According to r2SCAN, Sc$_{2}$CoIn$_{8}$ [P4/mmm] has a compression modulus of 74 GPa. At the r2SCAN+rVV10 level, Gd3Si6N11 [P4bm] shows a compression modulus of 156 GPa. According to r2SCAN, Ba$_{4}$Sr$_{5}$Mn$_{8}$TiO$_{27}$ [R3m] has a compression modulus of 89 GPa. At the r2SCAN level, NiCu$_{2}$Au$_{5}$ [P4/mmm] shows a compression modulus of 162 GPa.